Crystal, Space group, Theory, Result, measured
C14 LuMg2, P63/mmc, r2SCAN meta-GGA, crystal density 5.01 g/cc; E_compound − E_competing phases -13 meV atom⁻¹; cohesive energy of the solid 2.63 eV atom⁻¹; DOS(EF) 0.76 per eV per atom, -
Br2CaO2Pb2, C2/m, rev-vdW-DF2, crystal density 6.31 g/cc; E_compound − E_competing phases 1 meV atom⁻¹, -
SnThZr, I4/mmm, r2SCAN+rVV10, crystal density 8.95 g/cc; E_compound − E_competing phases 19 meV atom⁻¹; cohesive energy of the solid 5.77 eV atom⁻¹; DOS(EF) 1.07 per eV per atom, -
AlAsO4, R32, r2SCAN+rVV10, crystal density 2.68 g/cc; E_compound − E_competing phases 158 meV atom⁻¹; cohesive energy of the solid 5.12 eV atom⁻¹, "AlAsO4 (trigonal, P3121): density 3.359 g/cm³"
La2NS, R-3m, r2SCAN meta-GGA, crystal density 6.15 g/cc; cohesive energy of the solid 5.89 eV atom⁻¹; DOS(EF) 0.40 per eV per atom, -
Li3SbO3, R-3, r2SCAN meta-GGA, crystal density 3.19 g/cc; E_compound − E_competing phases 162 meV atom⁻¹; cohesive energy of the solid 4.02 eV atom⁻¹, -
Pt3Y2Zr3, Cmcm, r2SCAN meta-GGA, crystal density 10.12 g/cc; E_compound − E_competing phases 67 meV atom⁻¹; cohesive energy of the solid 6.26 eV atom⁻¹; DOS(EF) 1.06 per eV per atom, -
BNi2, I4/mcm, DFT (PBE), crystal density 8.07 g/cc; E_compound − E_competing phases -11 meV atom⁻¹; cohesive energy of the solid 5.55 eV atom⁻¹; DOS(EF) 0.63 per eV per atom, density 7.9 g/cm³ (CuAl2 type)
I16Pb7Zn, C2/m, rev-vdW-DF2, crystal density 5.92 g/cc; E_compound − E_competing phases 21 meV atom⁻¹, -
TlZr3N2, P63/mmc, r2SCAN+rVV10, crystal density 8.98 g/cc; cohesive energy of the solid 6.41 eV atom⁻¹; DOS(EF) 0.484 per eV per atom, -
CoCuGa, P2/m, r2SCAN meta-GGA, crystal density 9.09 g/cc; E_compound − E_competing phases 46 meV atom⁻¹; cohesive energy of the solid 3.90 eV atom⁻¹; DOS(EF) 0.34 per eV per atom, -
BH3Na, P63mc, r2SCAN meta-GGA, crystal density 1.24 g/cc; E_compound − E_competing phases 12 meV atom⁻¹; cohesive energy of the solid 3.21 eV atom⁻¹, -